When an SnS-type monolayer of GeS (at -2% strain along the armchair axis with the other axis held, in a form with the polar displacement turned along the zigzag axis, on the polar form's lattice) is calculated with r2SCAN+rVV10 (remark: not checked against measurements), the E − E_polar is 738.43 meV per 4-atom cell. We ran DFT-LDA on 2D SnSe (monolayer, SnS prototype) (at +2% strain along the armchair axis with the other axis held, in a form with no polar shift, on the polar form's lattice) (remark: not checked against measurements) and found that its E − E_polar is 3.13 meV per 4-atom cell. When 2D GeSe (monolayer, SnS prototype) (at +4% strain along the zigzag axis with the other axis held, in a form with the cell's two metals shifted opposite ways, on the polar form's lattice) is calculated with r2SCAN+rVV10 (remark: not checked against measurements), the E − E_polar is 197.99 meV per 4-atom cell. We ran GGA-PBEsol on 2D SnTe (monolayer, SnS prototype) (in a form with no polar shift, on the polar form's lattice) (remark: not checked against measurements; it has no polar well) and found that its E − E_polar is 0.00 meV per 4-atom cell.